Simulation summary

Task: estimate the r²SCAN+rVV10 result for polar orthorhombic (Pca21) HfO2 with Gd on 12.5% of the cation sites and compensating vacancies on 3.12% of the O sites (stress-free, one quasi-random Hf28Gd4O62 cell).
Answer: density 10.083 g/cm³ and effective polar phonon frequency 289 cm-1

Task: estimate the rev-vdW-DF2 result for solid Ba(C11H21N2)2 (C11H21N2 has SMILES CC(=CC(C)=NC(C)C)[N-]C(C)C) (hypothetical molecular crystal, C2/c, primitive cell containing 2 f.u., structure prototype: the Sr analog).
Answer: density 1.332 g/cm³ and lattice constant along the unique axis 13.933 Å

Task: estimate the rev-vdW-DF2 result for solid Ti(C12H24N3)2Cl2 (C12H24N3 has SMILES CC(C)N=C([N-]C(C)C)N1CCCCC1) (molecular crystal, space group P-1, Z = 2 in the primitive cell).
Answer: density 1.272 g/cm³

Q: What does r²SCAN+rVV10 give for Zn and Ti co-doped wurtzite AlN (16.7% and 16.7% of cation sites, respectively) (film orientation (0001), -3% biaxial strain, Al32Zn8Ti8N48 simulation cell, one quasi-random structure)?
A: The density is 4.027 g/cm³, the effective polar phonon frequency (perpendicular to c) is 648 cm-1 and the effective polar phonon frequency (along c) is 593 cm-1.

Task: estimate the r²SCAN+rVV10 result for Lu-doped wurtzite GaN with Lu on 16.7% of cation sites (film orientation (0001), +1% biaxial strain, Ga40Lu8N48 simulation cell, one quasi-random structure).
Answer: density 6.883 g/cm³, effective polar phonon frequency (perpendicular to c) 520 cm-1 and effective polar phonon frequency (along c) 471 cm-1

Task: estimate the r²SCAN+rVV10 result for monoclinic (P21/c) ZrO2 with Pb on 6.25% of the cation sites and compensating vacancies on 3.12% of the O sites (stress-free, one quasi-random Zr30Pb2O62 cell).
Answer: density 6.076 g/cm³ and effective polar phonon frequency 330 cm-1

Task: estimate the r²SCAN+rVV10 result for monoclinic (P21/c) Hf0.25Zr0.75O2 with Sr on 3.12% of the cation sites and compensating vacancies on 1.56% of the O sites (stress-free, one quasi-random Zr24Hf7SrO63 cell).
Answer: density 6.705 g/cm³ and effective polar phonon frequency 342 cm-1

Q: What does r²SCAN+rVV10 give for scandium-doped Hf0.5Zr0.5O2 in the polar Pca2_1 phase, Sc on 6.25% of cation sites with compensating V_O on 1.56% of O sites (film orientation (001), +2% biaxial strain, Hf15Zr15Sc2O63 simulation cell, one quasi-random structure)?
A: The density is 7.746 g/cm³ and the effective polar phonon frequency is 287 cm-1.